Simulation summary

When Hf<sub>2</sub>SnGeO<sub>8</sub> (Pm) is calculated with GGA-PBEsol (remark: doubtful: the cell and its end members may not have kept one structure), the formation energy referenced to the P21/m phases of HfSnO<sub>4</sub> and HfGeO<sub>4</sub> is 32.76 meV/atom.